Computed values

TiLa2H2O4 (space group I4/mmm, tetragonal)
functional: DFT (r2SCAN)
formation energy from the elements: -2.69 eV atom⁻¹

FeMn4Cl10 (space group Pnnm, orthorhombic)
functional: DFT (r2SCAN)
magnetic moment per atom: 0.00 Bohr magnetons per atom

tetragonal TlInTe2 (space group I4/mcm)
functional: r2SCAN+rVV10
ΔE_rxn for Te(s) release: 0.93 eV per Te atom
mass fraction released as Te in the first step: 33.0 %

NiLiO2 (space group Pmmn, orthorhombic)
functional: r2SCAN+U
ρ: 4.85 g cm⁻³
decomposition energy (negative if stable): 8 meV per atom
experiment: NiLiO2 (layered, R-3m): density = 4.7 g/cm³